Compound & Space group & Case & Method & Remark & Result \\
\hline
the product complex of the gas-phase protolysis Ti(N(CH3)2)2Cl2 + CH3OH → Ti(N(CH3)2)(CH3O)Cl2 + HN(CH3)2 & - & singlet & ωB97X-D3(BJ) & - & Ti-N distance (bond that the reaction breaks) 2.33 Å; Ti-N Mayer bond order (bond that the reaction breaks) 0.36; H-O distance (bond that the reaction breaks) 2.86 Å; H-O Mayer bond order (bond that the reaction breaks) 0.00; Ti-O distance (bond that the reaction forms) 1.78 Å; Ti-O Mayer bond order (bond that the reaction forms) 1.06 \\
surface reaction AlCl2I* → AlClI* + Cl* over η2-CuAl(001) (Al/Cu termination, b < c < a setting) & - & - & RPBE//rev-vdW-DF2 & this method puts whole depositions too far uphill & reaction energy (each species adsorbed separately) 0.13 eV \\
iPrOH adsorbed on hydroxylated bixbyite In2O3(111), with 3.4 bridging OH per nm² & - & adsorbed without dissociation, 0.56/nm² & r2SCAN+rVV10 & - & shortest bond from adsorbate O to surface In 2.28 Å; shortest hydrogen bond (O-H···O, from the adsorbate's H to the acceptor) 1.55 Å; largest change in O-H bond length on adsorption 0.055 Å; largest change in C-O bond length on adsorption 0.010 Å \\
gas-phase reaction VMe4 → VMe3 + Me & - & - & a collision-limit estimate on r2SCAN-D4//PBE0-D3(BJ) & not checked against measurements & log10 of an upper bound on the high-pressure rate constant in s⁻¹ (300 °C) -2.6; log10 of an upper bound on the high-pressure rate constant in s⁻¹ (400 °C) 0.4 \\
initially clean Al(110) with 4.4 F atoms added per nm² & - & recoil ejection of AlF2 from the surface, recoil group: whole AlF2, direction: outward normal, Al-F bonds to surface: 2, depth of group's Al below highest atom: 1.43 Å, cell: 0.90 nm², temperature: 0 K & r2SCAN molecular dynamics & this method missed its lab check on differences between elements' cohesive energies; the threshold for a recoil of one of its atoms alone could be quite different & threshold recoil energy 8.89 eV; ratio of the threshold recoil energy to the frozen-atom removal energy 2.00 \\
adsorbate-free Rh(111) & - & C atom (bonded to 3 H and O; one of 4 alike) of intact adsorbed Ti(OMe)4, adsorbed at an areal density of 1.01/nm² & r2SCAN ΔSCF on r2SCAN+rVV10 geometries & its lab check passed, but had no case like this & core-level C 1s binding energy (from the Fermi level, calibrated to one measured line) 285.47 eV \\
diamond-cubic Ge & Fd-3m, no. 227 & substitutional arsenic atom next to a substitutional carbon atom, μ_tot(q = +1) = 0 μB, μ_tot(q = 0) = 1 μB & HISS & a lower electronic state was found; the pair isn't bound at some charges; such values missed their lab check & relaxation energy (charge +1, from the geometry of charge 0) 0.83 eV \\
bare, unpassivated (-111) surface of the monoclinic polymorph of ZrO2 & - & surface O atom (bonded to 2 Zr, and to Al of the adsorbate; level with the adsorbate-free surface's top heavy atom) beside intact adsorbed AlMe2Cl, adsorbed at an areal density of 0.75/nm² & r2SCAN ΔSCF on r2SCAN+rVV10 geometries & its lab check passed, but had no case like this & core-level O 1s binding energy (from the vacuum level of the adsorbate-free surface, calibrated to one measured line) 535.12 eV; core-level O 1s binding-energy shift (relative to the substrate's own line) -0.03 eV; initial-state part of the O 1s shift (relative to the substrate's own line) -0.54 eV; final-state (screening) part of the O 1s shift (relative to the substrate's own line) 0.51 eV \\
one Ne atom on free-standing graphene with a four-atom hole (one C and its three neighbours) & - & at the vdW adsorption minimum & HSE06-D3(BJ) on r2SCAN+rVV10 geometries & - & net spin moment 1 μB \\
amorphous gallium-zinc oxide (1:2 Ga:Zn) & - & Ga atom (bonded to 5 O; 3.96 Å from the defect) at an O vacancy (charge +2; the missing O was bonded to 4 Zn; nearest metals Zn at 2.2 Å, Zn at 2.6 Å, Zn at 2.8 Å, Ga at 3.1 Å and Zn at 3.3 Å) & r²SCAN & such values missed their lab check; a learned potential made the glass; includes a lasting rearrangement of the glass & quadrupole coupling C_Q of ⁷¹Ga -12.0 MHz; field-gradient asymmetry η 0.65 \\
Si-O bond breaking by H3PO4(aq) in SiO2 modeled as a Si(OH)3-OSi(OH)3 cluster & - & 2 additional explicit waters, etchant concentration 1 mol/L, associative mechanism, alternative to the lowest-energy path located & PBE0-D3(BJ)/SMD//B3LYP-D4 & this method missed its lab check & Gibbs energy barrier at 25 °C (largest rise from the reactants or any minimum reached first) 71.2 kJ/mol \\
AlN(0001) that is otherwise H-covered & - & reaction B(C2H5)3(g) + NH2* → NH(B(C2H5)2)* + C2H6(g) (exchange with a surface group; the two bonds swap partners) at a surface Al atom, H on three top atoms in four, a neighbouring Al bears H, 1.00 nm² cell & r2SCAN+rVV10 & the surface rearranged as it relaxed; charges from the smooth valence density & Bader charge of the reacting N atom at the transition state -1.83 e; Bader charge of the reacting H atom at the transition state 0.31 e; Bader charge of the reacting B atom at the transition state 1.99 e; Bader charge of the reacting C atom at the transition state -0.36 e \\
HF2⁻ attack on a Ga(OH)F(H2O)-OGa(OH)2(H2O) cluster representing Ga2O3 with Ga–O bond rupture in aqueous medium & - & 3 additional explicit water molecules, 1 M etchant, pathway in which the metal first binds the incoming group & ωB97M-V/SMD//B3LYP-D4 & this method missed its lab check; includes the metal's uptake of water; the metal may hold too few waters; forms with a further bridge, which can be much lower, were left out & electronic energy of the reactant complex relative to the separated reactants -110.9 kJ/mol; electronic energy of the first transition state relative to the separated reactants (Ga-F forms) -89.7 kJ/mol \\
beta-Ga2O3 & C2/m & Ag on Ga's site, charge 0, spin 1, on the Ga site with 6 O at a mean 2.00 Å, about Cs symmetry, nucleus: Ga with 4 O at 1.83 to 1.86 Å, 3.36 Å from the atom with the most spin, mean of 2 alike & PBEsol on HSE06 geometries & - & quadrupole coupling eQVzz/h of ⁶⁹Ga 13.0 MHz; net spin on the atom (in its Voronoi cell) 0.003 electrons \\
the reaction IrF6* → IrF5* + F* on Ir(111) precovered with 15.5 Zn per nm² & - & 1.03 nm² cell & optB88-vdW//rev-vdW-DF2 & the same calculation in rev-vdW-DF2 missed its lab check on clean surfaces' barriers & activation barrier from the adsorbed reactant 0.19 eV; energy of the transition state relative to the gas-phase reactant -3.68 eV \\
amorphous indium-zinc oxide (5:1 In:Zn) & - & O atom (bonded to 3 In and 1 Zn; 3.63 Å from the defect) at an O vacancy (charge +2; the missing O was bonded to 3 In and 1 Zn; nearest metals In at 2.2 Å, In at 2.3 Å, Zn at 2.7 Å, In at 2.7 Å and In at 3.4 Å) & r²SCAN & such values missed their lab check; a learned potential made the glass; the sign means little, as η is near 1 & quadrupole coupling C_Q of ¹⁷O -1.04 MHz; field-gradient asymmetry η 0.95 \\
surface reaction NH3* → NH2* + H* over Mo(321) in the presence of 1.8 adsorbed acac groups per nm² & - & 1.67 nm² cell, acac: acetylacetonate & r2SCAN+rVV10//rev-vdW-DF2 & the same calculation in rev-vdW-DF2 missed its lab check on clean surfaces' barriers; the layer has a lower arrangement that the search missed & activation barrier from the adsorbed reactant 0.61 eV; reverse activation barrier from the separately adsorbed products 2.27 eV \\
SiCl4(ads) on Si-terminated t-WSi2(112) (F precoverage = 14.5 nm⁻²) & - & 1.24 nm² surface supercell & rev-vdW-DF2 & the surface itself rearranges; the layer rearranges into a lower form than its reference; the layer has a lower arrangement that the search missed; may include a further rebuilding of the surface & longest Cl-Si bond length within the adsorbate 2.04 Å \\
HfAl2O5 in non-crystalline form & - & reaction Hf-O + H2 → Hf-H + H-O of one molecule with one Hf-O bond, one typical site: 2 Å bond, attacked Hf with 7 O neighbors, leaving O with 1 Al and 2 Hf neighbors, angles to the bond 103° and 121° & PBE0-D3(BJ) on r2SCAN+rVV10 geometries & barely checked against measurements; a learned potential made the glass; probably about 0.2 eV too low, to judge by coupled cluster on molecules; the search is unsure in glasses with a metal; the attacked bond doesn't fully break & transition-state energy (relative to the free gas and the empty glass) 2.08 eV \\
ZrO2 (polar orthorhombic, Pca2_1) with Ca on 3.12% of cation sites and O-site vacancies of which 1.56% of O sites are compensating and 3.12% uncompensated & - & σ = 0, Zr31CaO61 SQS (one configuration), homogeneous P reversal through P4_2/nmc & r2SCAN+rVV10 & not checked against measurements & switching barrier 34.5 meV per formula unit; energy of the reversed state relative to the start, with the dopants left in place 21.5 meV per formula unit; spontaneous polarization (half the charge switched along c) 47.0 μC/cm² \\
surface reaction SiH3CH3* → SiH2CH3* + H* on the silicon-terminated (111) face of C54-phase TiSi2 at an initial C6H6 coverage of 1.7 per nm² & - & 1.82 nm² surface supercell & harmonic transition-state theory on optB88-vdW//rev-vdW-DF2 & the same calculation in rev-vdW-DF2 missed its lab check on clean surfaces' barriers & log10 of the backward rate constant in s⁻¹ (300 °C, per site at unit coverages) 9.3 \\
breaking of the Si-O bond of Si(OH)3-OH by HF and H3PO4 together in aqueous medium & - & extra explicit H2O: 3, etchant: 1 mol/L, preassociated, mechanism: associative & ωB97M-V/SMD//B3LYP-D4 & this method missed its lab check & electronic energy of the third intermediate relative to the separated reactants (adduct) -56.1 kJ/mol \\
β-Si3N4(0001) surface terminated with 6.0 NH2 and 6.0 NH per nm² & - & band of the symmetric N-H stretch of weakly hydrogen-bonded NH2 bonded to Si (2 modes per cell) at the reacting site after the step N-H* + SiPh(OMe)3 → N-SiPh(OMe)2* + MeOH, 1.5 nm² supercell & r2SCAN+rVV10 & such values missed their lab check in r2SCAN+rVV10; the product may have lower forms & harmonic wavenumber (intensity-weighted mean) 3475 cm-1; harmonic wavenumber with D in place of H 2512 cm-1 \\
the gas-phase reaction Hf(CH3)2Cp2 + Si(NH2)4 → Hf(CH3)2(NH2)Cp + Si(NH2)3(cyclo[CHCHCHCHCH]) & - & second reactant: a molecular model of an amino group; surface modeled: silicon nitride & r2SCAN-D4//ωB97X-D3(BJ) & not checked against measurements; the saddle lies below the separated products; another of the model's groups binds in the highest saddle, which may lie too low; a lower saddle may exist & activation enthalpy at 298 K (from separated reactants, singlet path) 130.3 kJ/mol \\
single O vacancy in the near-interface region of an amorphous SiO2/(-201)-oriented β-Ga2O3 structure & - & layer: amorphous SiO2, distance from interface 2: 0.4 Å, bonded atoms: 2 Ga + 1 Si & HSE & one site in one model; this method missed its lab check; includes rebonding & vertical level above valence band of β-Ga2O3 (charge +1 to 0) 4.67 eV; relaxation energy after the vertical transition (charge +1 to 0) 1.03 eV; vertical level above valence band of β-Ga2O3 (charge 0 to +1) 2.00 eV; relaxation energy after the vertical transition (charge 0 to +1) 1.64 eV; mass-weighted displacement ΔQ between the charge states (+1/0) 6.5 amu^½ Å \\
an extra Ir atom in organosilicate glass (SiCOH) with CH2 as a quarter of its bridges & - & mean over cells' lowest sites & DD-PBE0 on r2SCAN geometries & not checked against measurements; the glass is a bond-switching model; this method may prefer other sites & transition level above valence band (+1/0) 4.07 eV; transition level above valence band (0/-1) 5.21 eV \\
W & Pm-3n, no. 223 & Y dissolved & r²SCAN & this method missed its lab check on differences between solutes & equilibrium activation energy of diffusion by vacancies, from its most stable site 5.94 eV \\
wurtzite GaN & P6_3mc, no. 186 & boron substitutional on gallium next to a tin substitutional on gallium, charge +1, C1 symmetry, local vibrational mode: the 2nd highest of 7 & r²SCAN & may lie within the host's longitudinal optical band & share of the mode's kinetic energy (on the defect's B) 0.35; share of the mode's kinetic energy (on an N 1.63 Å from the defect's B) 0.14; share of the mode's kinetic energy (on an N 1.70 Å from the defect's B) 0.08; share of the mode's kinetic energy (on an N 1.65 Å from the defect's B) 0.05; share of the mode's kinetic energy (on an N 1.67 Å from the defect's B) 0.04; angle of the motion from the c axis (for the defect's B) 35 degrees \\
Ti2AlN & P6_3/mmc, no. 194 & vacancy-mediated silver diffusion, substituting for Al, as a complex with a vacant Al site & PBEsol on r2SCAN geometries & not checked against measurements & solute-vacancy binding energy (positive if they attract) -0.04 eV \\
(2×2)-O_hcp/Ru(0001) at θ_O = 0.25 & - & Si atom (bonded to C and 3 Cl) of intact adsorbed SiMeCl3, adsorbed at an areal density of 0.99/nm² & r2SCAN ΔSCF on r2SCAN+rVV10 geometries & its lab check passed, but had no case like this; at best metastable, as a reacted form is lower & core-level Si 2p3/2 binding energy (from the Fermi level, calibrated to one measured line) 102.83 eV \\
amorphous In-Zn oxide (In:Zn = 1:5) & - & O atom (of a hydroxyl; neighbours Zn at 1.99 Å (which has 4 O), Zn at 2.04 Å (4 O), Zn at 2.07 Å (5 O); H at 0.999 Å; 1.0 Å from the defect) at interstitial H (charge +1; as a hydroxyl; nearest metals Zn at 2.3 Å, Zn at 2.4 Å, Zn at 2.6 Å, Zn at 2.7 Å and Zn at 2.8 Å) & LAK on r2SCAN geometries & such values missed their lab check; a learned potential made the glass; includes a lasting rearrangement of the glass & quadrupole coupling C_Q of ¹⁷O -4.63 MHz; field-gradient asymmetry η 0.19 \\
individual phosphorus adatom on the surface of monolayer 1T-PtSe2 & - & - & r2SCAN+rVV10 & - & distance to the nearest Se atom (at the easiest hop's saddle) 2.29 Å; height above the clean surface's outermost atom (at the easiest hop's saddle) 1.52 Å; Bader charge (at the easiest hop's saddle) 0.14 e; magnitude of its Hirshfeld spin moment (at the easiest hop's saddle) 0.23 μB \\